## GaN(0001), with OH on three in four of the top Ga atoms and H2O on the rest, etch step *Ga + *OH + HCl(g) + H2O(g) → *Ga-Cl + H2O(g) + H2O(g) (HCl turning OH into H2O, with H2O as the proton's relay), 1.05 nm² cell
HSE06-D3(BJ)//r2SCAN+rVV10 results
remark: not checked against measurements; the polar slab has an unscreened field; the surface is metastable, as it has a lower form
E_ads of both molecules together before reaction (negative if bound): -1.07 eV
overall reaction energy, separated reactants to separated products: -0.69 eV
best-site net reaction energy including product desorption, relative to the separated reactants: -0.72 eV
reaction energy from the separated reactants to the adsorbed products, before desorption: -1.00 eV
total desorption energy of both gaseous products: 0.31 eV